r2SCAN+DMFT at 600 K with a fixed double counting, paramagnetic run on Ni₃AlH (space group Pm3̄m), double counting: fixed, bands: r2scan, kelvin: 600 finished: paramagnet's gap by DMFT = 0.0 eV, mass enhancement by DMFT = 1.23, electronic heat capacity coefficient γ by DMFT, per formula unit = 1.6 mJ/(mol K²), paramagnet's largest lasting local moment along one axis by DMFT = 0.02 μB, largest instantaneous local moment along one axis by DMFT = 0.94 μB